Relaxed structures from a DFT study of these cases:
- a regular Si-Si bond with added NH near the interface of Si4O5N2 on Si(001)
- a regular Si-Si bond near the interface of Si4O5N2 on Si(001)

They can include metastable forms and reference structures, such as a clean host or a free molecule. Learned potentials proposed many of the starting structures, and made any amorphous part.

A periodic cell (H7N23O54Si154, charge +2), relaxed in r2SCAN:
238
Lattice="11.5491 0 0 0 11.5491 0 -0.5436 -0.5228 28.8671" pbc="T T T"
O 10.948 7.233 0.157
O 0.421 11.339 0.276
O 3.347 11.311 0.35
Si 4.32 7.471 0.393
Si 10.324 11.409 0.468
Si 2.119 3.55 0.629
Si 9.371 3.836 0.557
Si 4.992 11.273 0.565
Si 4.858 4.611 0.691
N 6.086 3.217 0.756
Si 9.514 7.445 0.994
Si 2.098 7.641 0.953
Si 1.863 11.359 1.106
H 6.881 3.574 1.288
O 5.385 7.581 1.747
Si 9.61 1.782 1.79
Si 5.645 1.693 1.867
Si 9.584 9.566 1.942
Si 1.722 5.567 2.005
Si 1.829 1.845 2.199
Si 9.345 5.525 2.224
Si 5.534 9.429 2.243
Si 1.8 9.444 2.376
Si 5.441 5.936 2.558
Si 7.625 1.7 3.23
Si 7.622 9.514 3.349
Si 3.803 1.901 3.431
Si 11.371 1.871 3.413
Si 11.363 5.578 3.453
Si 11.334 9.474 3.53
Si 7.498 5.637 3.618
Si 3.452 5.713 3.681
Si 3.701 9.511 3.696
Si 7.556 11.421 4.742
Si 11.375 -0.08 4.777
Si 3.752 -0.018 4.85
Si 7.506 3.597 4.776
Si 11.342 7.526 4.839
Si 3.705 3.731 4.908
Si 11.382 3.711 4.863
Si 7.552 7.632 4.852
Si 3.61 7.609 5.042
Si 1.756 -0.065 6.14
Si 5.665 -0.108 6.179
Si 9.466 -0.112 6.152
Si 1.75 3.701 6.236
Si 5.64 3.688 6.23
Si 9.432 3.699 6.186
Si 5.626 7.573 6.244
Si 9.453 7.561 6.234
Si 1.659 7.596 6.293
Si 9.457 9.526 7.547
Si 1.716 9.574 7.542
Si 1.75 1.783 7.582
Si 5.624 1.768 7.583
Si 9.445 1.777 7.561
Si 1.743 5.639 7.602
Si 5.65 5.632 7.585
Si 9.429 5.624 7.577
Si 5.61 9.522 7.564
Si 3.684 1.758 8.921
Si 7.533 1.768 8.942
Si 11.377 1.769 8.933
Si 3.696 5.64 8.938
Si 3.647 9.523 8.886
Si 7.535 9.52 8.922
Si 11.372 9.556 8.925
Si 7.538 5.638 8.973
Si 11.362 5.629 8.955
Si -0.172 -0.125 10.347
Si 3.66 -0.149 10.302
Si 7.521 -0.139 10.337
Si -0.169 3.682 10.294
Si 3.687 3.678 10.27
Si 7.521 3.684 10.287
Si -0.159 7.616 10.263
Si 3.663 7.613 10.261
Si 7.532 7.603 10.285
Si 9.442 3.642 11.622
Si 1.773 3.655 11.645
Si 5.598 3.69 11.641
Si 9.472 7.627 11.623
Si 5.585 7.673 11.618
Si 1.77 -0.154 11.709
Si 5.564 -0.146 11.679
Si 9.452 -0.133 11.701
Si 1.751 7.572 11.661
Si 9.487 5.624 12.833
Si 5.537 5.704 12.853
Si 5.562 1.768 13.035
Si 1.754 5.592 12.963
Si 1.75 1.764 13.084
Si 9.441 1.773 13.078
Si 1.807 9.47 13.089
Si 5.615 9.533 13.121
Si 9.45 9.506 13.081
Si 7.521 5.781 14.042
Si -0.215 5.44 14.252
Si 3.692 5.678 14.314
Si 7.477 1.731 14.398
Si -0.151 9.423 14.403
Si -0.184 1.71 14.458
Si 3.677 1.819 14.458
Si 3.714 9.465 14.539
Si 7.556 9.631 14.522
Si 7.325 3.866 15.293
Si -0.128 7.366 15.53
Si 7.525 7.553 15.593
Si -0.185 -0.242 15.82
Si 3.736 -0.099 15.832
Si -0.266 3.617 15.845
Si 3.612 3.816 15.759
Si 3.729 7.477 15.881
Si 7.617 -0.013 16.069
Si 9.063 3.857 16.757
Si 5.624 4.447 16.815
Si 9.482 7.089 16.779
Si 1.678 6.882 16.936
Si 1.746 0.17 17.037
H 1.726 1.669 17.048
Si 5.775 6.8 16.953
Si 1.701 4.375 17.075
Si 5.578 -0.047 17.331
N 9.282 5.431 17.407
Si 9.675 -0.051 17.483
O 8.302 2.76 17.793
O 1.353 7.845 18.235
O 5.361 10.105 18.227
O 6.042 3.948 18.36
N 9.763 7.632 18.422
O 10.246 1.11 18.526
N 5.649 1.337 18.451
O 6.274 6.976 18.512
O 9.45 10.232 18.476
Si 6.902 2.593 18.624
O 1.983 3.706 18.557
Si 9.696 6 18.943
Si 1.843 -0.061 19.373
O 11.129 5.431 19.448
Si 9.373 8.93 19.434
N 3.557 -0.112 19.638
O 3.403 8.658 19.565
Si 4.419 9.927 19.565
Si 1.795 8.368 19.693
Si 4.538 1.311 19.813
Si 7.128 7.043 19.889
Si 10.867 1.317 20.029
N 1.045 1.48 19.957
Si 1.92 3.031 20.035
N 7.791 8.643 20.038
O 7.405 2.294 20.127
N 8.476 5.899 20.118
N 1.178 9.985 20.069
N 3.48 2.52 20.588
O 1.344 7.093 20.684
O 7.544 -0.331 20.847
Si 0.442 5.689 20.804
O 10.358 9.023 20.777
O 5.394 9.68 20.833
O 10.595 -0.005 20.915
O 10.142 2.5 20.878
H 6.142 6.804 20.945
O 1.323 4.288 20.979
Si 6.997 9.714 21.09
Si -0.116 10.193 21.183
Si 7.042 1.163 21.256
N 5.36 1.153 21.376
Si 9.009 5.605 21.713
N 10.739 5.84 22.017
H 2.885 0.53 22.118
Si 3.868 1.617 22.088
Si 9.257 2.644 22.249
O 8.624 4.126 22.238
O 8.004 1.627 22.472
O 8.107 6.64 22.578
O 7.278 9.219 22.629
O 0.518 10.38 22.685
Si 7.226 7.756 23.315
O 5.649 7.316 23.395
O 10.207 2.4 23.533
H 1.354 4.826 23.643
O 3.922 2.052 23.676
Si 10.951 6.124 23.696
O 10.774 7.707 24.061
Si 1.008 10.867 24.169
N 0.866 5.444 24.28
O 3.246 8.016 24.34
O 2.525 -0.105 24.399
H 7.028 4.363 24.382
O 9.665 5.481 24.478
O 0.075 0.531 24.695
Si 4.721 7.44 24.705
Si 3.592 1.007 24.91
Si 10.475 1.638 24.92
N 7.834 7.691 24.927
N 0.89 9.432 25.104
N 7.124 4.885 25.245
Si 8.402 6.038 25.323
Si 10.915 8.712 25.323
O 4.962 0.262 25.373
O 9.801 9.873 25.428
O 4.63 5.981 25.469
Si 2.201 8.448 25.522
O 9.184 0.885 25.558
N 5.386 8.578 25.822
Si 1.381 5.507 25.915
O 10.899 2.772 25.986
Si 7.074 8.789 26.022
N 7.287 10.511 26.004
O 3.093 1.86 26.211
O 1.866 7.02 26.233
Si 8.915 10.983 26.212
O 2.505 4.386 26.278
Si 5.769 5.116 26.257
Si 5.952 -0.124 26.601
O 2.948 9.337 26.644
O 10.912 7.878 26.711
N 8.9 6.125 26.949
Si 3.382 3.242 27.011
N 5.121 3.626 26.952
N 0.057 5.225 26.987
Si 4.453 9.121 27.127
Si -0.37 3.598 27.324
O 6.483 1.219 27.358
Si 10.498 6.472 27.409
O 6.339 5.981 27.524
O 7.467 8.362 27.549
N 5.094 10.547 27.828
O 9.236 11.005 27.812
Si 6.215 2.688 27.906
Si 7.682 6.791 27.955
O 0.754 2.749 28.117
O 7.595 3.395 28.314
O 4.44 8.046 28.328
O 10.039 3.691 28.448
H 1.066 7.417 28.468
O 4.093 5.471 28.682
N 3.142 3.11 28.761

A periodic cell (H7N23O54Si154, charge +2), relaxed in r2SCAN:
238
Lattice="11.5491 0 0 0 11.5491 0 -0.5436 -0.5228 28.8671" pbc="T T T"
O 10.905 7.225 0.117
Si 5.218 4.106 0.304
O 0.423 11.341 0.301
O 3.357 11.39 0.353
Si 9.317 3.779 0.518
Si 10.323 11.389 0.49
Si 2.202 3.585 0.59
Si 4.995 11.382 0.623
Si 4.615 7.414 0.668
O 5.28 5.765 0.867
Si 9.462 7.406 0.954
Si 2.301 7.508 0.994
Si 1.875 11.355 1.113
Si 9.598 1.757 1.811
H 6.743 3.595 1.806
O 5.605 8.022 1.798
N 5.721 3.59 1.921
Si 9.585 9.532 1.936
Si 1.768 5.489 2.03
Si 1.884 1.847 2.195
Si 9.363 5.478 2.19
Si 5.572 1.701 2.278
Si 1.871 9.392 2.333
Si 5.583 9.633 2.321
Si 5.528 5.311 2.642
Si 7.692 1.672 3.375
Si 11.399 1.865 3.402
Si 11.378 5.531 3.444
Si 7.673 9.609 3.407
Si 11.383 9.42 3.483
Si 3.689 1.757 3.665
Si 3.498 5.569 3.674
Si 7.579 5.633 3.664
Si 3.717 9.522 3.729
Si 11.377 7.49 4.822
Si 7.572 7.66 4.839
Si 11.413 11.426 4.754
Si 7.575 3.598 4.863
Si 11.401 3.682 4.883
Si 7.635 11.417 4.873
Si 3.694 3.661 5.026
Si 3.694 7.54 4.972
Si 3.693 11.423 5.029
Si 1.724 7.535 6.246
Si 5.664 7.546 6.246
Si 9.482 7.545 6.222
Si 1.708 11.424 6.238
Si 5.687 11.408 6.241
Si 9.548 11.417 6.213
Si 1.733 3.672 6.308
Si 5.674 3.66 6.281
Si 9.485 3.679 6.254
Si 1.741 1.747 7.639
Si 5.646 1.74 7.629
Si 9.497 1.754 7.615
Si 1.756 5.626 7.63
Si 5.672 5.618 7.606
Si 9.461 5.626 7.6
Si 1.724 9.488 7.564
Si 5.634 9.48 7.595
Si 9.5 9.487 7.573
Si 3.696 1.737 8.947
Si 3.662 9.491 8.901
Si 7.566 9.489 8.939
Si 7.563 1.74 8.97
Si -0.153 1.752 9.004
Si -0.169 5.628 8.988
Si 3.714 5.626 8.955
Si 7.562 5.624 8.99
Si -0.153 9.496 8.962
Si 3.671 -0.176 10.314
Si -0.152 3.679 10.327
Si 3.7 3.664 10.284
Si 7.542 3.667 10.299
Si -0.147 7.589 10.315
Si 3.676 7.593 10.284
Si 7.552 7.582 10.309
Si -0.151 -0.166 10.371
Si 7.541 -0.168 10.354
Si 9.454 3.633 11.641
Si 5.614 3.675 11.647
Si 5.599 7.66 11.632
Si 1.786 -0.174 11.728
Si 5.577 -0.166 11.685
Si 9.469 -0.159 11.717
Si 1.791 3.648 11.663
Si 1.769 7.557 11.69
Si 9.481 7.608 11.657
Si 9.493 5.608 12.856
Si 5.546 5.689 12.858
Si 5.571 1.752 13.036
Si 1.768 5.579 12.982
Si 1.762 1.753 13.09
Si 9.453 1.757 13.083
Si 1.819 9.459 13.109
Si 5.625 9.522 13.132
Si 9.458 9.492 13.103
Si 7.524 5.771 14.05
Si -0.204 5.429 14.261
Si 3.704 5.667 14.321
Si 7.485 1.719 14.397
Si -0.141 9.418 14.418
Si -0.173 1.706 14.461
Si 3.687 1.81 14.461
Si 3.724 9.46 14.548
Si 7.562 9.628 14.533
Si 7.323 3.854 15.289
Si -0.123 7.358 15.532
Si 7.523 7.549 15.592
Si -0.178 -0.239 15.823
Si 3.741 -0.103 15.837
Si 3.614 3.806 15.762
Si -0.262 3.61 15.851
Si 3.73 7.471 15.878
Si 7.624 -0.014 16.073
Si 9.062 3.851 16.749
Si 5.622 4.448 16.806
Si 9.48 7.082 16.764
Si 5.768 6.8 16.942
Si 1.682 6.88 16.935
Si 1.75 0.176 17.038
H 1.736 1.675 17.045
Si 1.702 4.375 17.075
Si 5.584 -0.042 17.327
N 9.268 5.427 17.395
Si 9.68 -0.04 17.48
O 8.301 2.758 17.787
O 1.367 7.861 18.223
O 5.366 10.113 18.228
N 5.649 1.351 18.437
O 6.041 3.964 18.353
N 9.762 7.628 18.404
O 10.238 1.116 18.537
O 6.245 6.987 18.503
O 9.471 10.231 18.458
Si 6.898 2.609 18.615
O 1.98 3.711 18.558
Si 9.679 6 18.93
Si 1.837 -0.054 19.371
O 11.114 5.425 19.426
Si 9.374 8.929 19.409
N 3.554 -0.102 19.623
O 3.409 8.668 19.577
Si 4.422 9.94 19.565
Si 1.8 8.378 19.686
Si 4.533 1.323 19.791
Si 7.109 7.067 19.87
Si 10.859 1.32 20.04
N 1.036 1.486 19.961
Si 1.91 3.038 20.035
N 7.784 8.664 19.999
O 7.391 2.34 20.124
N 8.449 5.917 20.098
N 1.175 9.991 20.064
N 3.474 2.526 20.578
O 1.339 7.097 20.664
O 7.555 -0.288 20.778
Si 0.425 5.701 20.779
O 10.351 9.016 20.755
O 5.408 9.708 20.829
O 10.595 -0.005 20.924
O 10.132 2.504 20.889
H 6.127 6.841 20.932
O 1.3 4.296 20.973
Si 7.017 9.758 21.048
Si 7.037 1.189 21.231
Si -0.128 10.182 21.172
N 5.358 1.152 21.349
Si 8.979 5.643 21.695
N 10.709 5.895 21.97
H 2.879 0.519 22.083
Si 3.866 1.601 22.062
Si 9.233 2.672 22.248
O 8.607 4.16 22.226
O 7.983 1.648 22.461
O 8.077 6.688 22.557
O 7.354 9.302 22.587
O 0.49 10.32 22.682
O 5.63 7.514 23.338
Si 7.232 7.849 23.283
O 10.158 2.446 23.552
H 1.232 4.791 23.614
Si 10.934 6.215 23.634
O 3.94 2.007 23.652
O 10.769 7.792 24.018
Si 0.971 10.86 24.147
H 7.078 4.458 24.181
N 0.838 5.517 24.199
O 2.492 -0.132 24.334
O 3.206 8.171 24.338
O 9.668 5.561 24.431
O 0.036 0.539 24.623
Si 4.686 7.583 24.64
Si 3.561 0.959 24.865
Si 10.458 1.648 24.912
N 7.823 7.758 24.901
N 7.111 4.975 25.051
N 0.859 9.486 25.166
O 4.58 6.08 25.295
Si 8.389 6.1 25.25
Si 10.885 8.748 25.325
O 4.875 0.175 25.399
O 9.769 9.905 25.441
O 9.174 0.913 25.587
Si 2.175 8.504 25.566
Si 1.306 5.549 25.84
N 5.36 8.62 25.838
O 10.957 2.753 25.974
Si 5.721 5.166 26.001
Si 7.049 8.81 26.029
N 7.264 10.529 26.049
O 3 1.851 26.112
O 2.438 4.421 26.125
O 1.8 7.046 26.178
Si 8.891 11.01 26.24
N 5.071 3.649 26.511
Si 5.885 -0.155 26.63
O 10.852 7.868 26.68
Si 3.358 3.282 26.77
O 2.935 9.286 26.76
N 0.015 5.225 26.948
N 8.844 6.101 26.895
Si 4.45 9.021 27.219
O 6.348 1.26 27.295
Si -0.385 3.595 27.315
O 6.261 5.897 27.388
Si 10.441 6.46 27.371
O 7.402 8.303 27.543
Si 6.115 2.805 27.673
O 9.232 11.017 27.836
Si 7.598 6.714 27.9
N 5.1 10.479 27.907
O 0.731 2.78 28.156
O 4.422 7.727 28.216
O 7.51 3.317 28.323
O 9.961 3.643 28.376
H 1.296 7.181 28.478
N 3.161 3.252 28.55

A periodic cell (H7N23O54Si154, charge +1, net moment 1 μB), relaxed in r2SCAN:
238
Lattice="11.5491 0 0 0 11.5491 0 -0.5436 -0.5228 28.8671" pbc="T T T"
O 10.919 7.247 0.169
Si 9.29 3.748 0.33
H 6.797 4.741 0.32
O 0.369 11.332 0.304
O 3.279 11.308 0.314
N 6.73 3.721 0.369
Si 10.271 11.388 0.487
Si 2.313 3.539 0.587
Si 4.921 11.236 0.603
Si 4.556 7.51 0.686
O 5.12 5.992 0.75
Si 9.461 7.404 0.986
Si 2.248 7.59 1.006
Si 5.196 3.391 1.086
Si 1.823 11.343 1.108
Si 9.5 1.775 1.754
O 5.529 8.092 1.857
Si 9.516 9.544 1.948
Si 1.735 5.51 1.978
Si 5.475 1.42 2.148
Si 9.237 5.417 2.102
Si 1.823 1.839 2.195
Si 5.287 5.326 2.302
Si 5.499 9.676 2.31
Si 1.782 9.415 2.381
Si 7.565 1.702 3.26
Si 11.313 1.864 3.348
Si 11.29 5.51 3.329
Si 7.592 9.649 3.396
Si 7.343 5.598 3.451
Si 11.296 9.448 3.503
Si 3.662 1.728 3.617
Si 3.446 5.629 3.621
Si 3.639 9.584 3.749
Si 7.464 3.633 4.744
Si 7.471 7.61 4.717
Si 7.568 -0.07 4.827
Si 11.33 3.695 4.824
Si 11.297 7.461 4.766
Si 11.328 11.453 4.758
Si 3.64 3.687 4.931
Si 3.615 7.567 4.946
Si 3.603 -0.087 5.062
Si 9.377 7.532 6.135
Si 1.619 -0.107 6.249
Si 9.458 -0.106 6.194
Si 1.684 3.673 6.233
Si 5.603 3.669 6.213
Si 9.385 3.689 6.157
Si 1.642 7.545 6.206
Si 5.602 7.555 6.19
Si 5.63 11.427 6.219
Si 9.392 5.622 7.534
Si 1.652 9.486 7.547
Si 9.425 9.477 7.511
Si 1.678 1.78 7.619
Si 5.591 1.766 7.596
Si 9.43 1.791 7.575
Si 1.702 5.623 7.576
Si 5.612 5.622 7.553
Si 5.585 9.484 7.553
Si 3.643 1.751 8.919
Si 7.507 1.759 8.942
Si 3.661 5.631 8.911
Si 7.506 5.629 8.943
Si 11.319 5.63 8.93
Si 3.611 9.493 8.865
Si 7.512 9.491 8.905
Si 11.316 9.495 8.925
Si 11.329 1.777 8.973
Si 3.634 7.594 10.25
Si 3.632 -0.17 10.282
Si 7.501 -0.159 10.318
Si 11.347 -0.157 10.329
Si 3.658 3.677 10.258
Si 7.499 3.683 10.274
Si 11.351 3.698 10.301
Si 7.51 7.581 10.274
Si 11.354 7.584 10.276
Si 9.413 3.645 11.622
Si 1.75 3.659 11.641
Si 5.575 3.686 11.627
Si 9.44 7.606 11.63
Si 5.562 7.66 11.605
Si 1.742 -0.172 11.695
Si 5.542 -0.162 11.661
Si 9.428 -0.153 11.691
Si 1.728 7.56 11.659
Si 9.465 5.614 12.846
Si 5.519 5.696 12.846
Si 5.548 1.759 13.016
Si 1.744 5.589 12.965
Si 1.735 1.755 13.063
Si 9.428 1.761 13.061
Si 1.791 9.461 13.086
Si 5.6 9.521 13.11
Si 9.433 9.492 13.078
Si 7.498 5.776 14.048
Si -0.225 5.438 14.254
Si 3.683 5.674 14.318
Si -0.194 1.706 14.447
Si 7.467 1.724 14.389
Si 3.662 1.809 14.445
Si -0.167 9.419 14.406
Si 3.703 9.457 14.535
Si 7.543 9.622 14.52
Si 7.319 3.859 15.291
Si -0.127 7.362 15.532
Si 7.522 7.547 15.598
Si -0.185 -0.238 15.818
Si 3.733 -0.104 15.826
Si -0.264 3.611 15.838
Si 3.609 3.806 15.752
Si 3.732 7.473 15.885
Si 7.621 -0.018 16.062
Si 9.066 3.856 16.752
Si 5.621 4.44 16.815
Si 9.486 7.08 16.783
Si 1.68 6.881 16.943
Si 1.747 0.161 17.043
Si 5.781 6.794 16.967
H 1.724 1.66 17.053
Si 1.704 4.366 17.079
Si 5.584 -0.048 17.321
N 9.293 5.423 17.414
Si 9.687 -0.041 17.495
O 8.306 2.753 17.777
O 1.367 7.852 18.239
O 5.373 10.099 18.212
N 5.66 1.334 18.438
O 6.047 3.944 18.356
N 9.785 7.626 18.418
O 10.247 1.118 18.547
O 6.298 6.958 18.519
O 9.484 10.226 18.469
Si 6.91 2.589 18.617
O 1.993 3.688 18.554
Si 9.721 5.997 18.951
Si 1.856 -0.07 19.384
Si 9.4 8.926 19.431
O 11.157 5.433 19.453
N 3.574 -0.118 19.622
O 3.427 8.654 19.562
Si 4.441 9.925 19.559
Si 1.819 8.366 19.701
Si 4.555 1.305 19.806
Si 7.158 7.043 19.898
N 1.058 1.472 19.965
Si 1.94 3.02 20.038
N 7.812 8.649 20.019
Si 10.879 1.313 20.052
O 7.423 2.307 20.116
N 8.512 5.907 20.132
N 1.202 9.978 20.087
N 3.499 2.507 20.584
O 1.381 7.084 20.682
O 7.576 -0.314 20.81
Si 0.471 5.684 20.815
O 10.383 9.011 20.773
O 5.427 9.69 20.818
O 10.607 -0.021 20.913
O 10.172 2.492 20.921
H 6.167 6.809 20.948
O 1.349 4.28 20.975
Si 7.032 9.732 21.075
Si 7.069 1.172 21.245
Si -0.099 10.184 21.203
N 5.388 1.144 21.355
Si 9.049 5.629 21.738
N 10.787 5.844 22.035
H 2.923 0.5 22.101
Si 3.899 1.592 22.088
O 8.646 4.145 22.241
Si 9.276 2.661 22.289
O 8.019 1.639 22.467
O 8.139 6.685 22.562
O 7.343 9.262 22.608
O 0.516 10.38 22.703
Si 7.26 7.803 23.313
O 5.669 7.421 23.352
O 10.188 2.443 23.599
O 3.971 2.024 23.661
H 1.349 4.706 23.716
Si 11.021 6.115 23.726
O 10.86 7.699 24.093
H 7.115 4.42 24.248
Si 0.995 10.891 24.194
N 0.915 5.391 24.32
O 3.24 8.079 24.318
O 2.503 -0.065 24.381
O 9.702 5.498 24.457
O 0.049 0.551 24.696
Si 4.72 7.495 24.659
Si 3.598 1.011 24.921
N 7.869 7.728 24.915
Si 10.457 1.654 24.982
N 7.15 4.964 25.099
N 0.894 9.472 25.145
O 4.625 6.004 25.338
Si 8.438 6.067 25.294
O 4.912 0.191 25.401
Si 10.931 8.722 25.358
O 9.799 9.871 25.436
Si 2.212 8.476 25.535
O 9.161 0.875 25.566
N 5.388 8.567 25.822
Si 1.425 5.5 25.972
Si 7.069 8.787 26.023
N 7.266 10.503 26.018
O 10.89 2.748 26.081
Si 5.777 5.128 26.093
O 3.1 1.919 26.165
O 1.844 7.043 26.2
Si 8.892 10.973 26.224
O 2.597 4.463 26.428
Si 5.9 -0.175 26.646
N 5.224 3.601 26.666
O 10.913 7.888 26.741
O 2.974 9.32 26.672
N 8.911 6.119 26.929
Si 3.531 3.252 27.014
N 0.069 5.226 27.016
Si 4.462 9.01 27.184
O 6.374 1.188 27.369
Si -0.3 3.588 27.403
O 6.334 5.93 27.421
Si 10.501 6.472 27.428
O 7.451 8.332 27.541
Si 6.46 2.774 27.6
O 8.04 3.192 27.659
O 9.213 10.986 27.819
Si 7.655 6.753 27.922
N 5.094 10.45 27.89
O 0.961 2.811 28.055
O 4.396 7.775 28.21
H 1.209 7.339 28.514
O 10.242 3.596 28.658
N 3.373 2.978 28.755

A periodic cell (H7N23O54Si154, charge +1, net moment 1 μB), relaxed in r2SCAN:
238
Lattice="11.5491 0 0 0 11.5491 0 -0.5436 -0.5228 28.8671" pbc="T T T"
N 6.425 2.674 0.127
O 10.939 7.273 0.18
O 0.367 11.373 0.284
O 3.29 11.357 0.289
Si 9.311 3.85 0.426
H 6.975 1.917 0.502
Si 10.268 11.421 0.467
Si 2.243 3.558 0.613
O 5.193 6.035 0.621
Si 4.602 7.547 0.649
Si 4.937 11.318 0.581
Si 9.482 7.446 0.994
Si 2.287 7.589 0.98
Si 5.128 3.228 1.056
Si 1.829 11.364 1.084
Si 9.469 1.798 1.773
O 5.524 8.102 1.875
Si 9.534 9.582 1.948
Si 1.755 5.527 1.983
Si 5.423 5.269 2.096
Si 1.78 1.838 2.218
Si 9.283 5.49 2.166
Si 1.801 9.425 2.344
Si 5.516 9.708 2.268
Si 5.321 1.385 2.36
Si 7.507 1.716 3.303
Si 11.278 1.862 3.374
Si 11.336 5.535 3.363
Si 7.352 5.611 3.437
Si 7.597 9.667 3.384
Si 3.573 5.577 3.512
Si 11.32 9.458 3.491
Si 3.653 9.593 3.722
Si 3.525 1.711 3.756
Si 7.468 7.625 4.705
Si 7.552 -0.073 4.842
Si 7.452 3.656 4.754
Si 11.326 3.704 4.837
Si 11.313 7.482 4.775
Si 11.316 11.445 4.772
Si 3.649 7.534 4.87
Si 3.629 3.717 4.953
Si 3.561 11.407 5.122
Si 9.378 7.537 6.127
Si 9.444 -0.111 6.205
Si 1.675 3.694 6.25
Si 5.595 3.676 6.225
Si 9.378 3.702 6.165
Si 1.681 7.534 6.175
Si 5.6 7.56 6.175
Si 5.614 11.422 6.234
Si 1.582 11.418 6.292
Si 9.388 5.634 7.537
Si 9.416 9.472 7.517
Si 1.68 1.784 7.623
Si 5.587 1.768 7.601
Si 9.426 1.795 7.575
Si 1.695 5.637 7.585
Si 5.607 5.634 7.553
Si 1.65 9.453 7.557
Si 5.577 9.476 7.559
Si 3.641 1.752 8.925
Si 7.505 1.76 8.944
Si 3.658 5.636 8.914
Si 7.5 5.634 8.944
Si 11.313 5.639 8.936
Si 3.607 9.49 8.873
Si 7.504 9.486 8.91
Si 11.31 9.476 8.929
Si 11.327 1.781 8.973
Si 3.63 -0.171 10.285
Si 7.498 -0.161 10.318
Si 11.348 -0.162 10.322
Si 3.655 3.68 10.26
Si 7.495 3.685 10.274
Si 11.348 3.701 10.302
Si 3.628 7.593 10.258
Si 7.503 7.58 10.281
Si 11.342 7.58 10.293
Si 9.409 3.645 11.622
Si 1.747 3.66 11.642
Si 5.572 3.686 11.629
Si 9.428 7.604 11.641
Si 5.556 7.659 11.612
Si 1.739 -0.173 11.694
Si 5.54 -0.163 11.664
Si 9.428 -0.157 11.687
Si 1.722 7.559 11.665
Si 5.514 5.694 12.85
Si 9.459 5.611 12.851
Si 5.545 1.759 13.017
Si 1.74 5.587 12.969
Si 1.732 1.754 13.062
Si 9.426 1.758 13.058
Si 1.789 9.46 13.088
Si 5.596 9.521 13.113
Si 9.428 9.493 13.081
Si 7.492 5.773 14.052
Si -0.229 5.436 14.256
Si 3.678 5.672 14.322
Si -0.197 1.704 14.446
Si 7.465 1.722 14.387
Si 3.659 1.808 14.445
Si -0.169 9.418 14.405
Si 3.7 9.456 14.538
Si 7.538 9.622 14.522
Si 7.315 3.856 15.293
Si -0.13 7.362 15.532
Si 7.517 7.546 15.6
Si -0.185 -0.241 15.816
Si 3.731 -0.105 15.828
Si -0.268 3.609 15.836
Si 3.605 3.803 15.754
Si 3.728 7.471 15.887
Si 7.618 -0.019 16.061
Si 9.064 3.855 16.753
Si 5.618 4.437 16.817
Si 9.482 7.079 16.782
Si 1.675 6.882 16.945
Si 1.745 0.16 17.044
Si 5.777 6.791 16.969
H 1.722 1.658 17.05
Si 1.698 4.367 17.076
Si 5.583 -0.051 17.323
N 9.294 5.422 17.414
Si 9.685 -0.044 17.488
O 8.306 2.751 17.777
O 1.364 7.849 18.242
O 5.372 10.098 18.215
N 5.66 1.332 18.438
O 6.046 3.941 18.358
N 9.781 7.627 18.415
O 10.251 1.116 18.534
O 6.295 6.954 18.521
O 9.475 10.227 18.466
Si 6.91 2.587 18.618
O 1.984 3.691 18.55
Si 9.72 5.998 18.951
Si 1.856 -0.07 19.384
Si 9.393 8.927 19.429
O 11.156 5.438 19.456
N 3.574 -0.118 19.624
O 3.424 8.654 19.563
Si 4.441 9.924 19.563
Si 1.817 8.366 19.703
Si 4.555 1.306 19.805
Si 7.155 7.04 19.9
Si 10.88 1.314 20.04
N 1.058 1.472 19.96
Si 1.937 3.022 20.034
N 7.807 8.647 20.019
O 7.425 2.301 20.115
N 8.511 5.907 20.13
N 1.2 9.979 20.088
N 3.5 2.514 20.573
O 1.378 7.086 20.686
O 7.57 -0.319 20.817
Si 0.469 5.685 20.819
O 10.378 9.012 20.768
O 5.424 9.686 20.824
O 10.604 -0.018 20.904
O 10.169 2.496 20.899
H 6.165 6.805 20.95
O 1.348 4.28 20.974
Si 7.029 9.726 21.081
Si 7.069 1.17 21.248
Si -0.105 10.186 21.198
N 5.386 1.154 21.357
Si 9.048 5.624 21.736
N 10.785 5.841 22.04
H 2.923 0.516 22.095
Si 3.896 1.611 22.081
O 8.645 4.14 22.232
Si 9.281 2.66 22.272
O 8.028 1.635 22.464
O 8.134 6.673 22.559
O 7.347 9.249 22.61
O 0.501 10.378 22.701
Si 7.265 7.792 23.317
O 5.674 7.415 23.37
O 10.216 2.448 23.567
O 3.949 2.061 23.651
H 1.376 4.739 23.724
Si 11.016 6.11 23.734
O 10.861 7.693 24.104
Si 1 10.893 24.184
H 7.087 4.386 24.32
N 0.918 5.407 24.33
O 3.264 8.104 24.331
O 2.498 -0.047 24.355
O 9.697 5.484 24.463
O 0.08 0.571 24.688
Si 4.736 7.514 24.684
Si 3.598 1.019 24.896
N 7.878 7.702 24.915
Si 10.484 1.67 24.954
N 0.916 9.476 25.14
N 7.146 4.934 25.168
O 4.896 0.135 25.288
Si 8.439 6.05 25.315
O 4.626 6.025 25.366
Si 10.957 8.722 25.359
O 9.838 9.878 25.432
O 9.205 0.879 25.536
Si 2.243 8.502 25.55
N 5.415 8.597 25.834
N 7.311 10.48 25.928
O 10.89 2.783 26.049
Si 1.433 5.525 25.979
Si 7.103 8.783 26.014
O 3.166 1.912 26.181
Si 5.77 5.17 26.157
O 1.881 7.062 26.216
Si 8.916 10.983 26.192
O 2.573 4.452 26.434
Si 5.984 -0.107 26.473
O 6.702 1.325 26.721
O 3.006 9.381 26.664
N 5.188 3.681 26.797
O 10.94 7.903 26.75
N 8.927 6.133 26.944
N 0.077 5.247 27.02
Si 3.506 3.261 27.055
Si 4.509 9.136 27.175
Si -0.31 3.61 27.381
O 6.332 6.054 27.409
Si 10.514 6.493 27.438
Si 6.425 2.705 27.515
O 7.518 8.381 27.539
N 5.147 10.628 27.837
O 9.194 11.018 27.802
O 7.823 3.43 27.934
Si 7.678 6.797 27.932
O 0.904 2.798 28.075
O 4.446 7.947 28.259
H 1.225 7.331 28.497
O 10.196 3.63 28.605
N 3.291 2.99 28.788
